With r2SCAN+rVV10, we obtain for I2Cl (C2) a valence-band hole effective mass at an angle of 15° to c of 0.96 m_0, an effective mass of holes in the b direction of 3.2 m_0 and a m_h at 15° to the (100) plane normal of 4.9 m_0.